PET-MAD-S 1.6 (machine-learned potential) predicts that Zr2RuN in P63/mmc has a softest optical mode frequency at q = 0 (negative if unstable) of 53.37 cm^-1.
DFT (PBEsol) predicts that potassium scandium oxide (KScO₂) in R-3m, no. 166 has a softest optical mode frequency at q = 0 (negative if unstable) of 127.0 cm^-1, a κl,avg (300 K) of 9.160 W/(m K), a phonon thermal conductivity κph in the plane normal to c at 300 K of 10.55 W/(m K), a lattice thermal conductivity parallel to c (300 K) of 6.382 W/(m K) and an average κL at 300 K (isotopically pure) of 9.229 W/(m K).